First-principles data

| Crystal | Symmetry | Theory | IR intensity of the strongest mode (HSE06) [km/mol per formula unit] | Total IR intensity per unit volume (HSE06) [km/mol per Å³] | HSE06 intensity of the strongest IR band as a share of the total IR intensity [%] | ω_max(Γ) in HSE06 without LO-TO splitting [cm^-1] |
|---|---|---|---|---|---|---|
| ScAlO₃ | C2/m | HSE06 | 609 | 78.68 | 14 | 794 |